Computed values

| formula | case | functional | remark | final-state (FS) bond length of the new Mo–O bond [angstrom] | final-state (FS) bond length of the new Cl–Al bond [angstrom] |
|---|---|---|---|---|---|
| clean, unfunctionalized surface of amorphous Al2O3 | reaction MoCl5 → MoCl4* + Cl*, slab cell with a surface area of 1.11 nm² | r2SCAN+rVV10 | one patch of a glass that a learned potential made | 2.04 | 2.22 |